DFT results

* the reaction CH3OH* → CH2OH* + H* on Rh(111) precovered with 1.9 (EtCp) per nm², 1.57 nm² cell: harmonic transition-state theory on RPBE//rev-vdW-DF2 log10 of the forward rate constant in s⁻¹ (200 °C) 0.4, log10 of the forward rate constant in s⁻¹ (300 °C) 2.4, log10 of the forward rate constant in s⁻¹ (400 °C) 3.8, log10 of the backward rate constant in s⁻¹ (300 °C, per site at unit coverages) 5.2, log10 of the reaction probability per collision from the gas (300 °C, if the layer doesn't block it) -13.5
* amorphous TiSi2O6, reaction Si-O + NH3 → Si-NH2 + H-O of one molecule with one Si-O bond, at one 1.63 Å bond picked as typical, with the attacked Si bonded to 4 O, and the leaving O to 2 Si at an angle of 126° to the bond, before the molecule comes: r2SCAN+rVV10 (remark: a learned potential made the glass) Bader charge of the attacked Si 3.25 e, Bader charge of the leaving O -1.63 e
* amorphous Mo45Si30C25, melt-quenched, atoms at rest: r2SCAN + Kubo-Greenwood on PBEsol geometries (remark: this method missed its lab check on glasses; some light atoms bonded to each other; a learned potential made the glass) residual resistivity 219 μΩ cm
* bond-breaking step RuCl4* → RuCl3* + chlorine adatom on ruthenium (0001) with a preadsorbed C2H5 density of 4.9 nm⁻², supercell area of 1.02 nm²: optB88-vdW//rev-vdW-DF2 (remark: the same calculation in rev-vdW-DF2 missed its lab check on clean surfaces' barriers; the layer has a lower arrangement that the search missed; the barrier may be too high, as the path starts above the reactants' lowest state; the layer rearranges into a higher form than its reference, and a lower one may exist; the search may have missed a lower arrangement of the layer) energy of the transition state less that on the clean surface, both relative to the gas 2.44 eV
* cubic TaC (tantalum(IV) carbide) (space group Fm-3m), vacancy-mediated migration of Bi, on the Ta sublattice, in a pair with one Ta vacancy: PBEsol on r2SCAN geometries (remark: the same calculation in r2SCAN missed its lab check; a saddle isn't fully relaxed) activation energy of diffusion at a fixed vacancy concentration 5.07 eV
* bare Si(100) in the p(2×2) buckled-dimer reconstruction, Hf atom (bonded to 4 N, and to 2 Si of the surface) of intact adsorbed Hf(NEtMe)4, surface coverage 0.42 nm⁻²: PBEsol ΔSCF on r2SCAN+rVV10 geometries (remark: not checked against measurements; less sure, as electrons probably drifted into a level that the hole pulls down; less sure for a transition metal in a compound) core-level Hf 4f7/2 binding-energy shift (relative to Hf bonded to 4 N in gaseous Hf(NEtMe)4) 0.93 eV
* amorphous In-Ga-Zn oxide (In:Ga:Zn = 3:2:1), O atom (bonded to 2 In and 1 Ga; 3.27 Å from the defect) at an O vacancy holding one H (charge +1; as H on metal; the missing O was bonded to 2 In and 2 Ga; nearest metals Ga at 1.8 Å, Ga at 2.1 Å, In at 2.5 Å, In at 2.6 Å and In at 3.6 Å): DFT-r2SCAN (remark: such values missed their lab check; a learned potential made the glass) quadrupole coupling C_Q of ¹⁷O -3.83 MHz, field-gradient asymmetry η 0.68
* monoclinic-phase HfO2 (-111), bare prior to replacing O with 2 F (3.1 per square nanometre), recoil ejection of HfF from the surface, Hf at z_top − 1.78 Å (z_top = highest atom), HfF kicked as one unit along the outward normal with its shared ligands, bonded to the surface via 4 Hf-O, 2 Hf-F and 1 F-Hf, A = 1.31 nm², T = 0 K, 16.55 eV recoil, single trajectory, fragment = kicked atoms + ligands that went with them − any that came off: r2SCAN molecular dynamics (remark: may be off, as the trajectory didn't conserve energy well) force pulling the departing fragment back (at 14.38 fs) 6.64 eV/Å, force pulling the departing fragment back (at 26.82 fs) 6.90 eV/Å, force pulling the departing fragment back (at 43.66 fs) 5.77 eV/Å, force pulling the departing fragment back (at 63.08 fs) 4.94 eV/Å, force pulling the departing fragment back (at 88.12 fs) 1.33 eV/Å, force pulling the departing fragment back (at 116.91 fs) 2.18 eV/Å
* adsorbed Rh cluster of 6 atoms on alpha-cristobalite SiO2 (101) having 4.9 NH2 sites per nm², lowest-energy structure found, unreacted with the surface: HSE06+D3(BJ)//r2SCAN+rVV10 (remark: the same calculation in r2SCAN+rVV10 missed its lab check; may include a change of the surface itself; the surface is metastable, as it has a lower form) binding energy per atom against isolated adatoms (positive if bound) 0.69 eV, binding energy per atom against free atoms (positive if bound) 2.70 eV
* Ni (space group Fm-3m), interstitial P, ferromagnetic, most stable site, P next to 6 Ni: RPBE Bader charge of P -0.07 e, Bader volume of P 11.0 Å³, magnetic moment of P 0.00 μB, change in total magnetic moment from the perfect crystal -3.3 μB
* hydroxylated ZnO (wurtzite) (0001), 5.6 bridging OH/nm^2, reaction O-SnCl3* + H2O → O-SnCl2(OH)* + HCl (co-reactant's ligand exchange; following O-H* + SnCl4 → O-SnCl3* + HCl; the grafted Sn is bonded to one O and one OH of the surface), 1.08 nm² supercell: transition-state theory on ωB97M-V//r2SCAN+rVV10 (remark: r2SCAN+rVV10 missed its lab check on barriers; a higher saddle may lie on the way; the barrier may be largely the molecule's release from another site; the polar slab has an unscreened field; the products lie above the transition state; the saddle may be that of another motion) log10 of the rate of crossing the barrier in s⁻¹ (from the gas at 1 Torr, per free site, 300 °C) -0.1, log10 of the rate of crossing the barrier in s⁻¹ (from the gas at 1 Torr, per free site, 400 °C) 0.3, log10 of the rate constant of crossing the barrier in s⁻¹ (from the adsorbed state, 100 °C) -6.0, log10 of the rate constant of crossing the barrier in s⁻¹ (from the adsorbed state, 200 °C) -1.8, log10 of the rate constant of crossing the barrier in s⁻¹ (from the adsorbed state, 300 °C) 1.0, log10 of the rate constant of crossing the barrier in s⁻¹ (from the adsorbed state, 400 °C) 2.9
* gas-phase insertion Si(CH3)3(N(CH3)2) + SiHCl → CH3N(CH3)Si(CH3)2SiHClCH3: transition-state theory with Eckart tunneling on r2SCAN-D4//ωB97X-D3(BJ) (remark: the same calculation in ωB97M-V missed its lab check on rates; may be far slower at low pressure) log10 of the rate constant in cm³ molecule⁻¹ s⁻¹ (100 °C, high-pressure limit) -20.2, log10 of the rate constant in cm³ molecule⁻¹ s⁻¹ (200 °C, high-pressure limit) -19.3, log10 of the rate constant in cm³ molecule⁻¹ s⁻¹ (300 °C, high-pressure limit) -18.7, log10 of the rate constant in cm³ molecule⁻¹ s⁻¹ (400 °C, high-pressure limit) -18.2
* amorphous-phase Ga2O3, O atom (neighbours Ga at 1.83 Å (which has 4 O), Ga at 1.89 Å (4 O), Ga at 1.94 Å (5 O)), melt-quench model no. 6, without defects, 1 eV smearing, energy calibration from the experimental ZnO peak position: r2SCAN with half a core hole (remark: such values missed their lab check; a learned potential made the glass) onset of the O K-edge absorption (where the cross-section reaches 0.25 Mb) 533.19 eV, centroid of the O K-edge absorption (over 528 to 548 eV) 539.35 eV, peak energy of the O K-edge absorption (1st of 2 peaks) 535.7 eV, peak energy of the O K-edge absorption (2nd of 2 peaks) 539.5 eV
* orthorhombic Hf0.5Zr0.5O2(100) slab supported on non-crystalline SiO2, O atom (bonded to 1 Al at 1.74 Å and 1 Zr at 1.89 Å with an angle of 127°; bonded to the added Al; 0.5 Å into the orthorhombic Hf0.5Zr0.5O2 from the interface) at an O vacancy with 2 Al in place of Hf and Zr beside it (charge 0; 1.1 Å into the orthorhombic Hf0.5Zr0.5O2 from the interface) in a stack: PBEsol ΔSCF on HSE06 geometries (remark: atoms' shifts narrowly missed their lab check; one small model of the interface; the alloy is an ordered stand-in) core-level O 1s binding-energy shift (relative to the same atom without the defect) -0.25 eV, initial-state part of the O 1s shift (relative to the same atom without the defect) -0.57 eV, final-state (screening) part of the O 1s shift (relative to the same atom without the defect) 0.32 eV
* clean Cu2O(111), F atom (bonded to 2 Cu of the surface) of reacted NF3 (split into NO (with O from the slab, with no bond to the surface) and 3 × F (on Cu)), surface coverage 0.81 nm⁻²: r2SCAN ΔSCF on r2SCAN+rVV10 geometries (remark: its lab check passed, but had no case like this; another termination may be more stable; the surface is metastable, as it has a lower form; includes a rearrangement of the slab; other products may be lower; less sure, as electrons probably drifted into a level that the hole pulls down) core-level F 1s binding energy (from the vacuum level of the adsorbate-free surface, calibrated to one measured line) 687.63 eV
* MoO2Br2 adsorbed on Si-terminated Mo3Si(110) precovered with 16.3 O per nm², 1.35 nm² cell: rev-vdW-DF2 (remark: the surface itself rearranges; the layer rearranges into a lower form than its reference; it may split as it lands; the layer has a lower arrangement that the search missed; the search may have missed a lower arrangement of the layer; may include a further rebuilding of the surface) net Bader charge on the adsorbate -0.57 e, work function change on adsorption -0.34 eV, highest harmonic wavenumber of the adsorbate 1004 cm-1